First-principles data

Formula & Case & Functional & Remark & Activation barrier (from the adsorbed state) [eV] & Transition-state energy (relative to the separated reactants) [eV] & Reverse barrier [eV] & Overall barrier (largest rise from any state to a later one) [eV] \\
\hline
otherwise H-passivated Si(001)-2×1 surface & reaction SiH2Cl2(g) → SiHCl2* + H* (dissociative adsorption) at the two atoms of one dimer (bare Ge and bare Ge), surface supercell of 2.36 nm² & ωB97M-V//r2SCAN+rVV10 & r2SCAN+rVV10 missed its lab check on barriers & 0.69 & 0.15 & 2.19 & 0.69 \\